- HgMgSi₂P₄ (I-4), temperature: 900, carriers: holes, doping: 19: DFT (r2SCAN) AMSET p-type PF_best/PF_worst at 900 K and the optimal doping for the best axis 1.2, p-type zT_max at 900 K for an assumed κ_lat 1.55, deformation potential constant for holes 1.4 eV, clamped-ion permittivity ε∞ used for AMSET transport calculations 9.7, static permittivity entered in the AMSET transport calculation 12.7, effective polar optical phonon energy ħω_po 34 meV